Simulation summary

We ran HISS on interstitial Cl in amorphous In-Zn oxide (In:Zn = 1:5) (at a site where it rests at charge -1 as a chloride ion, with Cl bonded to Zn at 2.45 Å, Zn at 2.46 Å, Zn at 2.51 Å, In at 2.73 Å, Fermi level at the conduction band minimum, against ½Cl2) (remark: a learned potential made the glass; not checked against measurements; one site in one model) and found that its energy required to form the defect in charge state -1 is -1.29 eV.
We ran LDA on barium-doped ZrO2, antipolar orthorhombic phase (Pbca), 3.12% of cation sites doped, 1.56% of oxygen sites vacant as compensation (clamped to the polar phase's (001) plane at -3% biaxial strain, in its own lowest orientation, one quasi-random Zr31BaO63 cell) (remark: not checked against measurements) and found that its pseudocubic short-axis length is 4.867 angstrom, its intermediate pseudocubic lattice constant is 5.075 angstrom and its maximum pseudocubic lattice parameter is 5.278 angstrom.
When dichlorobis(cyclopentadienyl)hafnium adsorbed on a full inhibitor layer of acetylacetone (enol) (bound by Hacac + OH* → C5H7O2* + H2O; 3.3 per nm²), less one molecule per cell, on non-crystalline HfO2 with 6.7 surface OH groups per square nanometer (1.19 nm² cell) is calculated with transition-state theory on r2SCAN+rVV10 (remark: not checked against measurements; one patch of a glass that a learned potential made; with estimated vibrations), the Arrhenius desorption activation energy of the intact molecule at 250 °C is 0.56 eV, the log10 of the prefactor of molecular desorption in s⁻¹ at 250 °C is 17.6, the log10 of the first-order rate constant for molecular desorption in s⁻¹ at 150 °C is 10.9, the log10 of the first-order rate constant for molecular desorption in s⁻¹ at 250 °C is 12.2 and the log10 of the first-order rate constant for molecular desorption in s⁻¹ at 350 °C is 13.1.
When diffusion of the Al vacancy along the coincidence interface of Al-terminated θ-CuAl2(001) with Ti(0001) (matched at 3:15 surface cells, rotated by 15°, Ti strained by 0.1% and -3.6%) is calculated with PBEsol (remark: the same calculation in r2SCAN missed its lab check; an idealized interface; metastable, as the host can rebuild around the defect; not relaxed in its magnetic state; the interface was relaxed in a higher electronic state), the segregation energy referenced to the identical defect in bulk CuAl2 (negative values favor segregation) is -0.49 eV.
We ran optB88-vdW//rev-vdW-DF2 on the reaction Ir(EtCp)(cod)* → Ir(cyclo[CH2CH2CHCHCH2CHCHCH])(EtCp)* + H* on Al/Ir-terminated IrAl(110) precovered with 4.5 Al per nm² (1.79 nm² cell, cod: 1,5-cyclooctadiene) (remark: the same calculation in rev-vdW-DF2 missed its lab check on clean surfaces' barriers; it binds differently on the clean surface) and found that its change in apparent activation energy relative to the clean surface, both measured from the gas phase is -1.55 eV.
We ran detailed balance with unit sticking on rev-vdW-DF2 on BHF2 adsorbed on Mo(321) (remark: this method missed its lab check on binding energies) and found that its log10 of the desorption rate constant in s⁻¹ at 200 °C is 4.2, its log10 of the desorption rate constant in s⁻¹ at 300 °C is 6.3 and its log10 of the desorption rate constant in s⁻¹ at 400 °C is 7.8.
When a pair of neutral Ni and Cu atoms in vacuum (lowest electronic state found, relative to the separate atoms) is calculated with scalar-relativistic Hartree-Fock (remark: not checked against measurements), the interatomic potential energy U(r) at r = 0.25 Å is 8549.0 eV, the interatomic potential energy U(r) at r = 0.3 Å is 5536.1 eV, the interatomic potential energy U(r) at r = 0.35 Å is 3792.6 eV, the interatomic potential energy U(r) at r = 0.4 Å is 2572.9 eV, the interatomic potential energy U(r) at r = 0.45 Å is 1755.8 eV and the interatomic potential energy U(r) at r = 0.5 Å is 1229.0 eV.
We ran PBEsol on monoclinic ZrO2, space group P21/c, with Y on 12.5% and Nb on 12.5% of cation sites (stress-free, one quasi-random Zr24Y4Nb4O64 cell) (remark: not checked against measurements) and found that its ΔE relative to the polar Pca2_1 phase is -35.2 meV per formula unit.
When an O atom (bonded to 3 Al at 1.74 to 1.85 Å; 2.4 Å from the defect's centre; 3.0 Å into the amorphous Al2O3 from the interface) at an O vacancy (charge 0; 1.9 Å into the amorphous Al2O3 from the interface) in a stack of amorphous HfO2 on amorphous Al2O3 is calculated with HSE06 (remark: one small model of the interface), the q_O (IAO, ground state) is -0.90 e.
When a T-phase (P42/nmc) ZrO2 (101) film with 5 layers of metal ions and vacuum on both sides (indexed on a 3.6 × 3.6 × 5.2 Å cell, with 1 × (O replaced by 2 Cl) on each face per 45 Å² cell) is calculated with r2SCAN+rVV10 (remark: not checked against measurements), the diagonal component of the surface stress tensor along the 7.19 Å cell edge (tension positive) is 1.61 N/m, the surface stress perpendicular to the 7.19 Å cell edge (tensile positive) is 2.55 N/m and the magnitude of the surface stress fxy (x along the 7.19 Å cell edge) is 0.02 N/m.
We ran PBEsol (partly with r2SCAN force constants) + T-matrix and Boltzmann transport on Gd_Si in 3C-SiC (F-43m) (charge -1, no free-carrier scattering, 1e20 defects/cm³) (remark: the same calculation in r2SCAN missed its lab check on dopants that give free carriers; the defect's scattering is probably a little low; from a small supercell, whose images affect the defect strongly) and found that its κL (300 K, defect IFC perturbation only) is 227 W/m-K.
We ran ωB97M-V//ωB97X-D3(BJ) on gaseous SnCl4(OH2) (name: aquatetrachlorotin) and found that its ΔE for cation relaxation from the neutral equilibrium structure is -1.09 eV and its change in anion energy upon optimization from the neutral structure to loosely bound fragments is -1.36 eV.
When Lu5Ir2 (C2/c) (r2SCAN structure, axes b < c < a) is calculated with LAK, the ρλ (constant λ, from direction-averaged σ) is 32.7 ×10⁻¹⁶ Ω m².
When gaseous RuH2Cl⁺ (quintet, rearranged, cation of: chlorodihydridoruthenium) is calculated with PBE0-D3(BJ)//ωB97X-D3(BJ) (remark: a ground state's spin is unsure), the quintet-to-triplet electronic energy change is 0.21 eV.
When gaseous c-C3F6O (name: hexafluoropropylene oxide) is calculated with ωB97X-D3(BJ), the Hirshfeld q_min(F) is -0.07 e, the most positive fluorine Hirshfeld atomic charge is -0.05 e, the Hirshfeld q_min(C) is 0.07 e, the most positive carbon Hirshfeld atomic charge is 0.21 e and the charge on the O atom from Hirshfeld population analysis (HPA) is -0.14 e.
We ran optB88-vdW//rev-vdW-DF2 on the reaction Al(MeCp)Cl* → Al(MeCp)* + Cl* on Al/Sc-terminated Al3Sc(111) (remark: this method puts whole depositions too far uphill) and found that its reaction energy with each species adsorbed separately is -0.08 eV.
When Re_Ga in ZnInGaO4 (R3m) is calculated with DD-RSH-CAM (remark: spin-orbit coupling matters here, and is left out; less sure for a partly filled d or f shell; the host's gap may be too wide), the ε(4+/3+) − Ev is 1.22 eV, the Ec − ε(4+/3+) is 3.24 eV, the ε(3+/2+) − Ev is 1.81 eV, the Ec − ε(3+/2+) is 2.65 eV, the ε(2+/+) − Ev is 3.28 eV and the Ec − ε(2+/+) is 1.19 eV.
We ran LDA on NaCl-type GaN with magnesium substituting for 2.08% of the cations and oxygen for 2.08% of the anions (stress-free, one quasi-random Ga47MgN47O cell) (remark: not checked against measurements) and found that its a is 4.184 angstrom.
When inward diffusion of S at the Al-terminated RuAl(100) surface (1.4 S atoms/nm², from its most stable site up to 2.15 Å deep to that 2.15 to 4.3 Å deep) is calculated with r2SCAN+rVV10 on rescaled rev-vdW-DF2 geometries (remark: not checked against measurements; a host atom moved far off its site; metastable, as a structure with a displaced host atom lies over 1 eV lower; the saddle leads to a state with a displaced host atom), the overall ΔE‡ (no ZPE correction) is 1.26 eV.
We ran RPBE + transition-state theory with r2SCAN vibrations on AuAl (P21/m) (0.2 at.% excess Au, cell with β = 92°) (remark: the same calculation in r2SCAN missed its lab check on diffusion in compounds; a lower path may exist) and found that its Arrhenius activation energy at 300 °C of the net-transport (not tracer) diffusivity of whole formula units (across (001)) is 0.87 eV, its log10 of the net-transport (not tracer) diffusivity of whole formula units in cm²/s at 100 °C (across (001)) is -17.3, its log10 of the net-transport (not tracer) diffusivity of whole formula units in cm²/s at 300 °C (across (001)) is -12.9 and its log10 of the net-transport (not tracer) diffusivity of whole formula units in cm²/s at 400 °C (across (001)) is -11.8.
When the gas-phase dissociation GeEt3⁺ → GeEt2⁺ + C2H5 is calculated with ωB97M-V//ωB97X-D3(BJ) (remark: not checked against measurements), the 0 K dissociation energy is 3.43 eV.
When pyrrole adsorbed on bare W(110) (1.13 nm² cell) is calculated with optB88-vdW//r2SCAN+rVV10 (remark: not checked against measurements), the adsorption energy of the intact molecule, negative when bound is -2.19 eV.
We ran HSE06-D3(BJ)//r2SCAN+rVV10 with a CCSD(T) cluster correction on the reaction O-H* + SiMe(OMe)3 → O-SiMe(OMe)2* + MeOH (first ligand exchange) on non-crystalline SiO2 bearing 4.1 surface OH groups per nm² (1.45 nm² cell) (remark: not checked against measurements; one patch of a glass that a learned potential made) and found that its initial-state adsorption energy ΔE_ads (negative if energetically favourable) is -1.33 eV, its overall reaction energy ΔE (isolated reactants → isolated products) is -0.90 eV, its E(adsorbed products before desorption) − E(separated reactants) is -1.27 eV and its desorption energy of the gas-phase product is 0.37 eV.
When a Ga atom (neighbours O at 1.82, 1.84, 2.05 and 2.07 Å; H at 1.68 Å; nearest metal Ga at 2.97 Å; 1.68 Å from the defect) at an O vacancy holding one H (charge -1; as H on metal; the missing O was bonded to 3 Ga; nearest metals Ga at 1.8 Å, Ga at 1.9 Å, Ga at 2.2 Å, Ga at 3.3 Å and Ga at 3.9 Å) in amorphous In-Ga oxide (In:Ga = 1:5) is calculated with LAK ΔSCF on r2SCAN geometries (remark: not checked against measurements; a learned potential made the glass; metals trap two of the electrons, and in HSE06 such forms are almost never as stable as charge +1; without the cell's charged background, about 0.2 eV higher per unit of positive charge), the Ga 2p core-level shift (CLS) from the mean Ga binding energy in the pristine film is 0.01 eV.